DFT results

Q: What does rev-vdW-DF2 give for trigonal PbWS₂Se₂ (P3m1, no. 156)?
A: The electronic DOS in a window of about ±0.2 eV centered on the Fermi energy is 0.607 states/eV per atom.

Q: What does PW91 give for Nb3W3PtAl (R3)?
A: The electronic DOS in a window of about ±0.2 eV centered on the Fermi energy is 1.216 states/eV per atom.

Task: estimate the GGA-PBE result for trigonal ordered W₀.₅Mo₀.₅N (P3̄m1, no. 164) (-1% biaxial strain in the (0001) plane).
Answer: electronic DOS in a window of about ±0.2 eV centered on the Fermi energy 0.450 states/eV per atom, mean Fermi velocity ⟨v_F⟩ 7.253 10⁵ m/s, E(ε) − E(0) 4.380 meV atom⁻¹ and mean in-plane normal stress in the tension-positive convention -6.906 GPa

Task: estimate the rev-vdW-DF2 result for tetragonal Zr₂Cu (I4/mmm, no. 139).
Answer: electronic DOS in a window of about ±0.2 eV centered on the Fermi energy 0.607 states/eV per atom